First-principles data

Calculations on delafossite CuInO₂ (-0.5% [11̄00] uniaxial strain) with GGA-PBEsol (remark: doubtful) yield an average high-frequency dielectric constant of 5.520 and a mean long-wavelength refractive index of 2.349.
With GGA-PBEsol, we obtain for CsGeBiI₆ in P3̄1c an average high-frequency dielectric constant of 4.708 and a mean long-wavelength refractive index of 2.170.